compound; space group; case; method; remark; result
Sc3Pd12Sb; P4/mmm, tetragonal; neutral point defect V_Sc (site 2 of 2), 32-atom supercell, elemental reference states; r²SCAN; -; ΔEf 5.04 eV
Zr2Co2Sn; P4/mbm, tetragonal; (101) slab, slab thickness = 11.9 Å; GGA-PBEsol; -; surface energy σ 1.93 J/m²
W2Mo2S5Te3; Pm, monoclinic; -; rVV10; -; "calculated largest spacing between adjacent energy levels near the Fermi level 0.495 eV; calculated occupied-unoccupied gap 0.495 eV"
L12 Pt3In; Pm-3m, cubic; (311) slab, slab thickness = 7.2 Å; SG4; -; WF 4.82 eV
Co3NiAg2Sb8; Cm, monoclinic; -; HSE; -; volume per atom 20.1 Å³/atom
TiNi5; -; (010) film, about 10 Å thick, with Cu for the outermost Ni; BEEF-vdW; -; WF 4.79 eV
Na3InCl6; R-3, rhombohedral; point defect Se_Cl, 1 out of 18; HSE; -; "calculated largest spacing between adjacent energy levels near the Fermi level 1.864 eV; calculated occupied-unoccupied gap 1.838 eV; total spin magnetic moment of the cell 1 Bohr magnetons; largest on-site spin moment 0.547 Bohr magnetons"
Sb2Se2Te; R-3m, rhombohedral; point defect Ni_Sb, 1 out of 26; BEEF-vdW; doubtful; substitution energy 0.86 eV
Cu3AsS4; I-42m; Te substituting for Cu (site 1 of 2), 1 in 12; r²SCAN; -; "c-axis length 10.91 Å; average distance from the dopant site to its 4 nearest neighbors 2.595 Å; change in cell volume per atom 4.144 %"
Hf6ZnSn2; P-62m, hexagonal; (10-10) slab, slab thickness = 13.2 Å; HSE; doubtful: it includes the strain energy of another functional's geometry; surface energy σ 1.98 J/m²
niobium disulfide; P-6m2, hexagonal; -; rVV10; -; electronic DOS in a window of about ±0.4 eV centered on the Fermi energy 0.739 states/eV per atom
Re2SSeTe2; P-1, triclinic; atomically thin sheet, 1-layer slab; r²SCAN+D3(BJ); -; formation energy from the elements -0.29 eV/atom